Crystal & Space group & Case & Method & Remark & Calculated bandgap energy [eV] & experimental value \\
\hline
neptunium triiodide & P63/m & - & TASK & not the ground state & 0.9 & - \\
CaSe & P63/mmc & - & HSE12s & - & 2.5 & CaSe (phase not stated): band gap = 3.85 eV (2 K, indirect, X-Γ) \\
NbMoCo & Cm & at 7.5 gigapascals & r²SCAN & - & 0.0 & - \\
carbon disulfide & Cmce & at 1 gigapascals & r²SCAN+D3(BJ) & - & 3.0 & - \\
Mn3IrRhS8 & Cm & at 4 gigapascals & HSEsol & doubtful & 0.4 & - \\
C12H12CrO6 & R3 & at 0.5 gigapascals & RS-DDH & - & 5.8 & - \\
Co2AgCu3 & P4/mmm & - & PBEsol & - & 0.0 & - \\
Y3ScO6 & R-3 & - & WC & - & 4.5 & - \\
Y3Al & Pm-3m & - & HSE06 & - & 0.0 & - \\
Na3GaTe4 & I-42m & - & HSE06 & - & 0.0 & - \\
Nb3Mo13 & Amm2 & at 20 gigapascals & HSE06 & - & 0.0 & - \\
BaAg2AlSe4 & I222 & - & HSEsol & - & 0.0 & - \\
In6PAs5 & C222 & - & HSE06 & - & 0.5 & - \\
Pb2FeMoO6 & P4/mmm & - & HSE06 & doubtful & 0.0 & - \\
ZnS2C2O6F6 & R-3 & - & rev-vdW-DF2 & - & 5.7 & - \\
SrNbPS2 & P4/mmm & - & PBEsol+DMFT & - & 0.0 & - \\
ScInTe3 & Cmc21 & - & LDA & - & 0.4 & - \\
niobium & - & under biaxial strain of +0.8% in the (110) plane & r²SCAN+rVV10 & - & 0.0 & unstrained Nb (Im-3m): band gap = 0 eV (a metal, no gap) \\
Ba2HfO4 & I4/mmm & under biaxial strain of +1% in the (110) plane & PBEsol & - & 3.4 & - \\
CH3Cl3Sn & Pnma & - & rVV10 & - & 3.3 & - \\
cubic lanthanum titanium trioxide & - & - & HSE06 & - & 0.0 & LaTiO3 (orthorhombic perovskite, Pbnm, Pnma): band gap = 0.2 eV \\
VAu4 & C2/m & - & HSE06 & - & 0.0 & - \\
Na2SrSe2 & P-3m1 & - & HSE06 & - & 3.3 & - \\
Mg8SeTe7 & Fmm2 & under biaxial strain of +0.75% in the (100) plane & r²SCAN & - & 2.8 & - \\
PdNi7Ge4 & P-3m1 & - & HSE06 & - & 0.0 & - \\
Sb3Ga3N5As & P3m1 & lattice fixed to that of In3Ga3N5As & PBEsol & - & 0.0 & - \\
Ir2Pt & P-3m1 & - & HSEsol & - & 0.0 & - \\
RaSrSTe & P2/m & Pm ordering, 67% unlike pairs & DD-PBE0 & - & 2.8 & - \\
C9H5F3MoO3 & P1 & at 8 gigapascals & HSE06+D3(BJ) & - & 4.3 & - \\
SrPbBi4O8 & Cm & lattice fixed to that of BaSrBi4O8 & TASK & - & 3.3 & - \\
Ti4VSe8 & C2/m & - & HSE06 & - & 0.0 & - \\
Ag5Al4 & Immm & +1.2% biaxial strain in the (010) plane & rMS-RPBEl & - & 0.0 & - \\